Simulation summary

| crystal | space group | theory | result |
|---|---|---|---|
| W4Na15O20 | P-1, triclinic | r2SCAN+U | D_calc 4.87 g/cc; signed distance to the hull of all other phases (positive above) 42 meV per atom |
| Nb4Al4Si7C14 | P3m1 | r2SCAN | D_calc 4.45 g/cc; signed distance to the hull of all other phases (positive above) 51 meV per atom; cohesive energy of the solid 6.51 eV per atom; density of states at the Fermi energy 0.09 per eV per atom |
| Li6BaCd2O6 | R-3 | PBEsol | D_calc 4.97 g/cc; signed distance to the hull of all other phases (positive above) 75 meV per atom |
| Pb2Pd | I4/mcm, tetragonal | r2SCAN | D_calc 12.20 g/cc; signed distance to the hull of all other phases (positive above) -3 meV per atom; cohesive energy of the solid 3.46 eV per atom; density of states at the Fermi energy 0.50 per eV per atom |
| Bi3Rh3O11 | Pn-3 | r2SCAN | D_calc 9.13 g/cc; signed distance to the hull of all other phases (positive above) -13 meV per atom; cohesive energy of the solid 4.31 eV per atom; density of states at the Fermi energy 0.18 per eV per atom |
| Sc5O7 | C2/m, monoclinic | r2SCAN+rVV10 | D_calc 4.30 g/cc; signed distance to the hull of all other phases (positive above) 44 meV per atom; cohesive energy of the solid 7.18 eV per atom; density of states at the Fermi energy 0.11 per eV per atom |
| Ca6Ge8SbO24 | P1, triclinic | HSE06 | D_calc 4.69 g/cc |
| Al2VNbSi2 | C2, monoclinic | r2SCAN | D_calc 4.79 g/cc; signed distance to the hull of all other phases (positive above) 140 meV per atom; cohesive energy of the solid 4.97 eV per atom; density of states at the Fermi energy 0.29 per eV per atom |